Simulation summary

Crystal, Case, Method, Remark, Result
low-density amorphous InGaZnO4 (5.24 g/cm³), "O atom (bonded to 2 Ga and 1 Zn; 2.86 Å from the defect) at an O vacancy with one H 2.6 Å away (charge -1; as H on metal; the missing O was bonded to 2 In and 2 Zn; the metals nearest to the vacant site are In at 1.6 Å, In at 2.0 Å, Zn at 2.2 Å, Zn at 2.3 Å and Ga at 3.4 Å)", HSE06 on r²SCAN geometries, "such values missed their lab check; a learned potential made the glass; metals trap two of the electrons, and in HSE06 such forms are almost never as stable as charge +1", ¹⁷O C_Q 4.68 MHz
amorphous InGaO_x (In/Ga = 3/1), "O atom (bonded to 3 In and 1 Ga; 2.67 Å from the defect) at an O vacancy holding one H (charge +1; as H on metal; the missing O was bonded to 3 In and 1 Ga; nearest metals In at 2.1 Å, In at 2.1 Å, Ga at 2.4 Å, In at 2.6 Å and In at 3.6 Å)", DFT-r2SCAN, such values missed their lab check; a learned potential made the glass, ¹⁷O C_Q 4.58 MHz; asymmetry ηQ of the quadrupole coupling tensor 0.17
amorphous InGaO_x (In/Ga = 1/5), "O atom (bonded to 3 Ga; 3.50 Å from the defect) at interstitial H (charge -1; as a hydroxyl; nearest metals In at 2.5 Å, Ga at 2.6 Å, Ga at 2.6 Å, In at 3.0 Å and Ga at 3.2 Å)", LAK on r²SCAN geometries, "such values missed their lab check; a learned potential made the glass; metals trap two of the electrons, and in HSE06 such forms are almost never as stable as charge +1", ¹⁷O C_Q 4.68 MHz
amorphous InGaZnO_x (In/Ga/Zn molar ratio 1/3/6), "O atom (bonded to 2 Ga and 2 Zn; to 1 Ga and 2 Zn without the defect; 2.74 Å from the defect) at an O vacancy with one H 2.5 Å away (charge -1; as H on metal; the missing O was bonded to 1 Ga and 2 Zn; the metals nearest to the vacant site are Zn at 1.3 Å, Ga at 1.7 Å, Ga at 2.8 Å, Zn at 2.9 Å and Zn at 3.4 Å)", LAK on r²SCAN geometries, "such values missed their lab check; a learned potential made the glass; metals trap two of the electrons, and in HSE06 such forms are almost never as stable as charge +1", ¹⁷O C_Q -2.14 MHz
amorphous GaZnO_x (Ga/Zn = 1/2), "O atom (bonded to 2 Ga and 1 Zn at 1.84 to 1.94 Å), quenched, defect-free, sample ID 7", HSE06 on r²SCAN geometries, such values missed their lab check; a learned potential made the glass, ¹⁷O C_Q 5.33 MHz
amorphous In-Ga oxide (In:Ga = 2:1), "O atom (bonded to 3 In and 1 Ga at 1.86 to 2.31 Å), defect-free, quenched sample 8", HSE06 on r²SCAN geometries, such values missed their lab check; a learned potential made the glass, ¹⁷O C_Q -2.70 MHz
amorphous GaZnO_x (Ga/Zn = 5/1), "O atom (bonded to 2 Ga and 1 Zn at 1.84 to 1.95 Å), quenched, defect-free, sample ID 4", HSE06 on r²SCAN geometries, such values missed their lab check; a learned potential made the glass, ¹⁷O C_Q 5.88 MHz
amorphous InZnO_x (In/Zn = 1/5), "O atom (bonded to 3 Zn; 3.19 Å from the defect) at an O vacancy with one H 2.2 Å away (charge -1; as H on metal; the missing O was bonded to 4 Zn; the metals nearest to the vacant site are Zn at 1.6 Å, Zn at 1.6 Å, Zn at 1.9 Å, Zn at 2.3 Å and Zn at 3.4 Å)", DFT-r2SCAN, "such values missed their lab check; a learned potential made the glass; it may ionize in a larger cell; metals trap two of the electrons, and in HSE06 such forms are almost never as stable as charge +1", ¹⁷O C_Q 4.78 MHz; asymmetry ηQ of the quadrupole coupling tensor 0.48
amorphous InGaZnO_x (In/Ga/Zn molar ratio 1/3/2), "O atom (bonded to 2 Ga and 1 Zn; 3.53 Å from the defect) at interstitial H (charge -1; as H on metal; nearest metals Ga at 1.6 Å, Zn at 2.3 Å, Zn at 2.4 Å, Ga at 2.7 Å and Zn at 3.1 Å)", LAK on r²SCAN geometries, such values missed their lab check; a learned potential made the glass; usually not the lowest form at this charge, ¹⁷O C_Q 5.22 MHz
amorphous InGaZnO_x (In/Ga/Zn molar ratio 1/1/2), "O atom (bonded to 2 In, 1 Ga and 1 Zn; 3.41 Å from the defect) at interstitial H (charge -1; as a hydroxyl; nearest metals Zn at 2.4 Å, Zn at 2.5 Å, Zn at 2.6 Å, Zn at 2.7 Å and In at 2.8 Å)", DFT-r2SCAN, "such values missed their lab check; a learned potential made the glass; it may ionize in a larger cell; metals trap two of the electrons, and in HSE06 such forms are almost never as stable as charge +1", ¹⁷O C_Q 3.56 MHz; asymmetry ηQ of the quadrupole coupling tensor 0.40
amorphous InGaZnO_x (In/Ga/Zn molar ratio 4/1/1), "O atom (bonded to 1 In, 1 Ga and 1 Zn at 1.82 to 2.10 Å), quenched, defect-free, sample ID 7", DFT-r2SCAN, such values missed their lab check; a learned potential made the glass, ¹⁷O C_Q 5.56 MHz; asymmetry ηQ of the quadrupole coupling tensor 0.50
amorphous InGaZnO_x (In/Ga/Zn molar ratio 2/3/1), "O atom (bonded to 2 Ga and 1 Zn; 3.65 Å from the defect) at interstitial H (charge +1; as a hydroxyl; nearest metals Zn at 2.3 Å, Ga at 2.6 Å, In at 2.6 Å, In at 2.7 Å and Ga at 2.9 Å)", DFT-r2SCAN, "such values missed their lab check; a learned potential made the glass; the sign means little, as η is near 1", ¹⁷O C_Q 4.40 MHz; asymmetry ηQ of the quadrupole coupling tensor 1
amorphous InGaO_x (In/Ga = 1/1), "O atom (bonded to 2 In and 2 Ga; to 1 In and 2 Ga without the defect; 3.56 Å from the defect) at an O vacancy holding one H (charge -1; as H on metal; the missing O was bonded to 3 In and 1 Ga; nearest metals Ga at 1.9 Å, In at 2.4 Å, In at 2.6 Å, In at 2.7 Å and In at 3.1 Å)", LAK on r²SCAN geometries, "such values missed their lab check; a learned potential made the glass; it may ionize in a larger cell; metals trap two of the electrons, and in HSE06 such forms are almost never as stable as charge +1; includes a lasting rearrangement of the glass", ¹⁷O C_Q -3.80 MHz
amorphous Ga-Zn oxide (Ga:Zn = 1:1), "O atom (bonded to 1 Ga and 2 Zn at 1.82 to 1.91 Å) (the higher in coupling of 2 such), defect-free, quenched sample 7", DFT-r2SCAN, such values missed their lab check; a learned potential made the glass, ¹⁷O C_Q 3.80 MHz; asymmetry ηQ of the quadrupole coupling tensor 0.75
amorphous InGaZnO_x (In/Ga/Zn molar ratio 3/1/1), "O atom (bonded to 1 In and 2 Zn; 3.04 Å from the defect) at interstitial H (charge +1; as a hydroxyl; nearest metals In at 2.6 Å, In at 2.6 Å, In at 2.6 Å, Ga at 2.7 Å and In at 2.8 Å)", LAK on r²SCAN geometries, such values missed their lab check; a learned potential made the glass; includes a lasting rearrangement of the glass, ¹⁷O C_Q 5.10 MHz
amorphous InZnO_x (In/Zn = 1/1), "O atom (bonded to 1 In and 3 Zn; 3.45 Å from the defect) at an O vacancy (charge +2; the missing O was bonded to 1 In and 2 Zn; nearest metals Zn at 2.0 Å, Zn at 2.1 Å, In at 2.2 Å, Zn at 3.4 Å and Zn at 3.6 Å)", HSE06 on r²SCAN geometries, such values missed their lab check; a learned potential made the glass, ¹⁷O C_Q 2.94 MHz